First-principles data

Formula & Symmetry & Method & Result \\
\hline
indium niobium ruthenium sulfide (InNbRuS₅) & R3m & r²SCAN+rVV10 & formation energy -0.69 eV/atom \\
yttrium thorium iron carbide (Y₂ThFeC₃) & P4/mmm & r2SCAN meta-GGA & volume 17.1 Å³/atom \\
silver nickel telluride (Ag₄NiTe₄) & P1̄ & PET-MAD, harmonic, on a structure that the potential relaxed and DFT didn't & lowest optical phonon at Γ (negative if imaginary) by a learned potential 8 cm⁻¹; highest phonon at Γ without the LO shift by a learned potential 225 cm⁻¹; lowest phonon among the waves that double the cell (negative if imaginary) by a learned potential 4 cm⁻¹; most imaginary phonon (negative, or 0 if there is none) by a learned potential 0 cm⁻¹; top of the phonon spectrum by a learned potential 225 cm⁻¹; mean phonon frequency by a learned potential 96 cm⁻¹ \\
Mn2 Na2 Ni3 O10 Sn2 & P1̄ & r2SCAN meta-GGA & magnetic moment 0.00 μB/atom \\